Formula & Theory & Remark & Thermochemical threshold energy at 0 K [eV] \\
\hline
gas-phase dissociative electron attachment e⁻ + Rh(MeCp)2 → Rh(MeCp)⁻ + MeCp & PBE0-D3(BJ)//ωB97X-D3(BJ) & not checked against measurements & 3.12 \\